Computed values

2H-AlN, Os at the Al position (Os_Al), charge -1, spin 1, about C3v symmetry, nucleus: Os with 4 N at 2.11 to 2.17 Å, part of the defect and with the most spin by PBEsol on HSE06 geometries (remark: transition-metal guests' couplings missed their lab check; the orbital term is left out, and may be large; the isotropic part lacks core polarization) => axial ¹⁸⁹Os hyperfine coupling b (A∥ = a + 2b) -76.0 MHz